gaseous SeO2F, name: fluorodioxoselenium / r2SCAN-D4//ωB97X-D3(BJ) (remark: not checked against measurements) / IP_vert 11.89 eV / adiabatic ionization potential with rearrangement of the cation 10.93 eV / vertical electron affinity 3.65 eV / negative-ion vertical detachment energy 4.29 eV
gaseous Cu(OiPr), name: isopropoxocopper / ωB97M-V without VV10//ωB97X-D3(BJ) / electric dipole moment 3.60 D
PO* → O* + P* on Al-terminated γ-TiAl(110) / RPBE//rev-vdW-DF2 / ETS − EIS, with the adsorbed reactant as initial state 0.02 eV
gas-phase reaction CH3CH(CH3)NH2 → CH3CHCH3 + NH2 / RPBE//PBE0-D3(BJ) (remark: not checked against measurements) / molar enthalpy of reaction at 298 K 308.4 kJ mol⁻¹
SiHMe3 adsorbed on Si0.5Ge0.5(100)-(2×1), with one Cl on each dimer atom, 0.82 intact molecules per nm² / r2SCAN+rVV10 (remark: one random arrangement of the alloy) / E_def(surface) 0.00 eV / E(adsorbate in adsorbed geometry) − E(relaxed free adsorbate) 0.00 eV / adsorbate-surface interaction energy E_int at the adsorbed geometry -0.27 eV / E_ads,nl (nonlocal dispersion part of the adsorption energy) -0.20 eV
Rh_2 cluster on monolayer WS2, most stable cluster geometry obtained, surface reaction not included / rev-vdW-DF2 (remark: the same calculation in r2SCAN+rVV10 missed its lab check) / energy per atom to break the cluster up completely into isolated adatoms on the surface 0.37 eV / detachment energy of one atom to an isolated adatom 0.74 eV / E_form per atom (vs. bulk metal) 2.75 eV / cluster binding energy per atom with respect to atoms in vacuum (> 0 if bound) 3.36 eV
clean surface of InGaZnO4 in the amorphous phase, N atom (bonded to 2 C and Si) of intact adsorbed SiH(NMe2)3, adsorbed at a surface density of 0.86 × 10¹⁴ per cm² / r2SCAN on r2SCAN+rVV10 geometries (remark: one small patch, and a learned potential made the glass; at best metastable, as a reacted form is lower; a bond of the surface opens) / ground-state Bader charge of N -1.51 e / Bader charge of N with the core hole (hole charge included) -1.32 e / change in adsorbate Bader electron population from the ground state to the core-hole state (overestimates electron transfer) 0.14
a 5-atom In cluster on graphene, lowest heaped or upright form / r2SCAN+rVV10 / shortest In-In distance in the cluster 2.84 Å / closest contact with a surface C atom 3.40 Å / Q_Bader of the cluster 0.23 e / ms of the cluster (Hirshfeld, net) 0.8 Bohr magnetons / cluster adhesion energy referenced to the unrelaxed gas-phase cluster in its supported shape (positive means bound) 0.81 eV
third transition state in the aqueous cleavage of the Si-Si bond of Si(AsH2)(SiH3)(OH)-SiH3 (a cluster model of silicon with arsenic) by OH⁻, 3 further explicit waters, etchant at 1 mol/L, associative path; at this point: H transfer / B3LYP-D4/C-PCM / Si(central)–Si(leaving) bond length 4.052 Å / imaginary frequency (absolute value) 1041 cm⁻¹
bare Ir(111) slab, surface Ir atom (bonded to H and 9 Ir; level with the adsorbate-free surface's top heavy atom; one of 4 alike) beside reacted GeH4 (split into GeH (on Ir) and 3 × H (on Ir)), adsorbed at a surface density of 0.98 × 10¹⁴ per cm² / RPBE ΔSCF on r2SCAN+rVV10 geometries (remark: its lab check passed, but had no case like this; other products may be lower) / binding energy Eb of the iridium 4f7/2 level with respect to the Fermi energy after calibration to one experimental line 60.36 eV / binding energy offset of the iridium 4f7/2 photoemission peak from the substrate's own peak -0.44 eV
bare Cu(111), ordered monolayer of the thiol C12H10S (R-SH → RS* + ½ H2, R = biphenyl-4-yl) / BEEF-vdW on rev-vdW-DF2 geometries (remark: this kind of calculation missed its lab check; without the metal adatoms that real thiolates bind) / grafting density σ with minimum energy per molecule (σ = 3.64, 4.55 or 5.21) 3.64 molecules/nm²
Ru(0001) (clean surface), reaction RuO4 → RuO3* + O* at a full inhibitor layer of trimethoxy(propyl)silane (bound by Si(nPr)(OMe)3 → SiC6H15O3* + ½ H2; 1.9 per nm²), less one molecule per cell,, 1.57 nm² periodic slab model / optB88-vdW//r2SCAN+rVV10 (remark: not checked against measurements; an unconfirmed saddle) / transition-state level, with the zero of energy at the separated reactants -5.07 eV / TS energy on the inhibited surface relative to that on the uninhibited surface, each at its best site -0.51 eV
glassy phosphosilicate network of composition Si32P4O74 with 0.125 P atoms per Si, reaction Si-O + HBr → Si-Br + H-O of one molecule with one Si-O bond, one bond chosen for product stability, 1.63 Å long, coordination 4 O at the attacked Si and 2 Si at the leaving O, angle at that O 137° / r2SCAN on r2SCAN+rVV10 geometries (remark: barely checked against measurements; the glass is a bond-switching model; probably about 0.2 eV too low, to judge by coupled cluster on molecules) / saddle-point energy (isolated molecule + pristine glass taken as zero) 2.54 eV / activation barrier ΔE‡ referenced to the molecule's most stable precursor state at the bond 2.69 eV
TiN in Fm-3m, free-standing 1.48 nm thick (100) film, 7 atomic layers, 300 K, current along [001] / RPBE on rescaled r2SCAN geometries (remark: not checked against measurements) / ballistic conductance per width G/W at -0.2 eV relative to the Fermi level 19.2 G₀/nm / ballistic conductance per width G/W at -0.1 eV relative to the Fermi level 20.5 G₀/nm / ballistic conductance per width G/W at +0.1 eV relative to the Fermi level 23.3 G₀/nm / ballistic conductance per width G/W at +0.2 eV relative to the Fermi level 24.7 G₀/nm
amorphous In-Ga-Zn-O (In:Ga:Zn = 3:1:1), O atom (bonded to 3 In and 1 Ga; 3.96 Å from the defect) at interstitial H (charge +1; as a hydroxyl; nearest metals Ga at 2.6 Å, In at 2.6 Å, In at 2.6 Å, In at 3.0 Å and Zn at 3.2 Å) / LAK on r2SCAN geometries (remark: such values missed their lab check; a learned potential made the glass; the sign means little, as η is near 1) / nuclear quadrupole coupling constant C_Q of ¹⁷O -2.54 MHz
the reaction CCCHCCC* → CHCCC* + C2* on Mo(321) / harmonic transition-state theory on optB88-vdW//rev-vdW-DF2 (remark: the same calculation in rev-vdW-DF2 missed its lab check on barriers) / log10(k1/s⁻¹), forward step, T = 200 °C 5.2 / log10(k1/s⁻¹), forward step, T = 300 °C 6.6 / log10(k1/s⁻¹), forward step, T = 400 °C 7.6 / log10 of the reverse rate constant in s⁻¹ at 300 °C, per site at unit coverages 1.1
silicon nitride wet-etch step in which water, aided by H2SO4, cleaves the Si-N bond of the model cluster Si(OH)3-NH2 in aqueous solution, explicit solvation by 3 extra waters, 1 molar etchant in preassociated form, associative channel / r2SCAN-D4/SMD//B3LYP-D4 (remark: this method missed its lab check; ωB97M-V's Si-N barriers are far below those from measured etch rates) / effective activation Gibbs energy at 25 °C (maximum rise above the lowest preceding minimum, reactants and off-path minima included) 32.2 kJ mol⁻¹ / per-bond log10 TST rate (rate in s⁻¹) for 1 M preassociated etchant at T = 25 °C 7.1
HCN on Al/Ir-terminated IrAl(110) / rev-vdW-DF2 / shortest C-Ir distance (adsorbate C, surface Ir) 2.15 Å / shortest C-Al distance (adsorbate C, surface Al) 2.44 Å / shortest N-Al distance (adsorbate N, surface Al) 1.90 Å / shortest N-Ir distance (adsorbate N, surface Ir) 2.24 Å / d(C–H) in the adsorbate 1.10 Å / d(C–N) in the adsorbate 1.32 Å
hydrogen-terminated 4H-SiC(0001) surface with one H bonded to each topmost Si, reaction Si-H* + MoOCl4 → Si-Cl* + MoHOCl3, 0.98 nm² periodic slab model / HSE06-D3(BJ)//r2SCAN+rVV10 (remark: not checked against measurements; on the hexagonally stacked one of this polytype's two terraces) / reaction energy from the separated reactants to the adsorbed products -1.11 eV / reaction energy between isolated reactants and isolated products -0.57 eV / reaction energy for desorption of the gaseous product 0.54 eV
LuGa3 in Pm-3m / HSE (remark: not checked against measurements) / spin-summed Fermi surface area 33.5 Å⁻² / ⟨vF⟩ 11.3 ×10⁵ m/s / Fermi-level DOS per atom 0.384 states/(eV atom)
hydrogen-covered germanium (110) surface, reaction SnCl2(g) + H* → SnHCl2* (insertion in a surface bond) at a surface Ge atom, 1.36 nm² simulation cell / RPBE//r2SCAN+rVV10 (remark: not checked against measurements) / E_ads before reaction (negative = bound) -0.01 eV / reaction energy ΔE, separated reactants → product 0.22 eV
W(110) bearing 3.5 terrace F per nm², etch step *WOF2 + *F → WOF3(g) (the W is an adatom, and takes F from the terrace), in-plane supercell area: 1.13 nm2 / r2SCAN+rVV10 (remark: not checked against measurements; a higher saddle may lie on the way; the open-shell product is less sure) / Ea,overall (largest rise from any state to a later one, incl. desorption) 5.02 eV
amorphous In-Ga oxide (In:Ga = 1:1), O atom (bonded to 2 In and 1 Ga at 1.82 to 2.15 Å) (the higher in coupling of 2 such), defect-free, quenched sample 1 / r2SCAN with semicore states (remark: such values missed their lab check; a learned potential made the glass) / nuclear quadrupole coupling constant C_Q of ¹⁷O 5.69 MHz
1L-MoS2, one impact of a neutral 35 eV Ar atom, incident perpendicular to a 0 K slab, targeted 0.1 Å from the middle of the widest opening between the top atoms, undeflected path passing 1.73 Å from one top S atom and 1.87 Å from another, depths positive below and negative above the uppermost host atom / r2SCAN molecular dynamics (remark: one trajectory, not a mean) / rise in potential energy 1 fs into the simulation -0.02 eV / rise in potential energy 6 fs into the simulation 0.15 eV / rise in potential energy 11 fs into the simulation 1.21 eV / rise in potential energy 16.2 fs into the simulation 4.93 eV / rise in potential energy 21.9 fs into the simulation 11.91 eV / rise in potential energy 28.8 fs into the simulation 16.26 eV